Simulation summary

step in which adsorbed Mo(CH3)Cl4 and adsorbed H react to give adsorbed MoCl4 and adsorbed CH4 on Mo(111)
functional: harmonic transition-state theory on RPBE//rev-vdW-DF2
remark: the path may rise further; only an estimate, as no saddle converged; further bonds break past the saddle
log10 kb (s⁻¹ per site, unit coverages) at 300 °C: 9.0

elementary step HCOOH* → HCOO* + H* over Ru(10-15) in the presence of 1.8 adsorbed PhEt molecules per nm², 1.69 nm² cell, PhEt: ethylbenzene
functional: harmonic transition-state theory on rev-vdW-DF2
remark: this method missed its lab check on clean surfaces' barriers
log10 kb (s⁻¹ per site, unit coverages) at 300 °C: -4.8

dissociation of adsorbed SiF4 into adsorbed SiF3 and F on Pt(111)
functional: harmonic transition-state theory on RPBE//rev-vdW-DF2
log10 kb (s⁻¹ per site, unit coverages) at 300 °C: 9.7
log10 of the probability of reaction per surface impingement from the gas at 300 °C: -17.9

the reaction N2O* → N2* + O* on Rh(111) precovered with 1.9 (EtCp) per nm², 1.57 nm² cell
functional: harmonic transition-state theory on RPBE//rev-vdW-DF2
remark: no saddle was found on the path
log10 kb (s⁻¹ per site, unit coverages) at 300 °C: -9.7
log₁₀ of the reaction probability per gas-surface collision at 300 °C, without blocking by the layer: -5.5

reaction SiCl* → Cl* + Si* on Si-terminated tetragonal WSi2(112) precovered with 12.1 O per nm², slab area 1.24 × 10⁻¹⁴ cm² per cell
functional: harmonic transition-state theory on r2SCAN+rVV10//rev-vdW-DF2
remark: the same calculation in rev-vdW-DF2 missed its lab check on clean surfaces' barriers; the surface itself rearranges; the layer rearranges into a higher form than its reference, and a lower one may exist; the barrier may be far too high, as the path may not begin at the reactant's lowest pose; the saddle has no imaginary mode on a rigid slab; may include a further rebuilding of the surface; the products may have a lower form, or attract
log10 kb (s⁻¹ per site, unit coverages) at 300 °C: 2.1

Co(CH2CHCH2)(CO)3* → Co(CH2CHCH2)(CO)2* + CO* on Co(0001)
functional: harmonic transition-state theory on RPBE//rev-vdW-DF2
remark: it probably has a faster way to split; the saddle is mainly another motion than the bond's breaking
log10 kb (s⁻¹ per site, unit coverages) at 300 °C: 5.7
log10 of the probability of reaction per surface impingement from the gas at 300 °C: -5.3

reaction Ni(CH2CHCH2)(Cp)* → Ni(cyclo[CCHCHCHCH])(CH2CHCH2)* + H* on Al/Ni-terminated NiAl(110) precovered with 0.6 Ni(Cp) per nm², slab area 1.64 × 10⁻¹⁴ cm² per cell
functional: harmonic transition-state theory on RPBE//rev-vdW-DF2
remark: an adsorbate's ring lies on the surface, and has nearly left its metal; DFT didn't follow the whole path
log10 kb (s⁻¹ per site, unit coverages) at 300 °C: 2.1

adsorbed SiH2I2 → adsorbed SiHI2 + adsorbed H on Co/Si-terminated CoSi(100) bearing 0.6 iPr-dad ligands per nm², 1.56 nm² cell, iPr-dad: 1,4-diisopropyl-1,4-diazabutadiene
functional: harmonic transition-state theory on RPBE//rev-vdW-DF2
remark: an adsorbed state may be short-lived
log10 kb (s⁻¹ per site, unit coverages) at 300 °C: 10.1

dissociation of adsorbed SiH3OC(CH3)(CHC(CH3)(O)) into adsorbed SiH2OC(CH3)(CHC(CH3)(O)) and an adsorbed H atom on the (100) surface of Ir
functional: harmonic transition-state theory on r2SCAN+rVV10//rev-vdW-DF2
remark: the same calculation in rev-vdW-DF2 missed its lab check on barriers; it probably has a faster way to split; the saddle is mainly another motion than the bond's breaking
log10 kb (s⁻¹ per site, unit coverages) at 300 °C: -8.1
log10 of the probability of reaction per surface impingement from the gas at 300 °C: 0.0

elementary step CH2CHCH2* → CH2CHCH* + H* on the Al/Cu-terminated θ-CuAl2(101) surface
functional: harmonic transition-state theory on rev-vdW-DF2
remark: this method missed its lab check on barriers
log10 kb (s⁻¹ per site, unit coverages) at 300 °C: 4.6

cleavage of SiI3N(C(CH3)(NCH(CH3)2))(CH(CH3)2)* into N,N'-diisopropylacetamidinate (iPr-amd*) and SiI3* on Ni/Si-terminated NiSi(010) in the b < a < c setting, iPr-amd: N,N'-diisopropylacetamidinate
functional: harmonic transition-state theory on rev-vdW-DF2
remark: this method missed its lab check on barriers; an adsorbate has partly split; the surface itself rearranges; a lower path, on which other bonds change too, may exist; only an estimate, as no saddle converged; further bonds break past the saddle
log10 kb (s⁻¹ per site, unit coverages) at 300 °C: -16.9

reaction H2* → 2 H* on Al/Co-terminated CoAl(110) precovered with 14.3 Al per nm², slab area 0.91 × 10⁻¹⁴ cm² per cell
functional: harmonic transition-state theory on optB88-vdW//rev-vdW-DF2
remark: the same calculation in rev-vdW-DF2 missed its lab check on clean surfaces' barriers
log10 kb (s⁻¹ per site, unit coverages) at 300 °C: -0.8
log10 of the probability of reaction per surface impingement from the gas at 300 °C: -7.1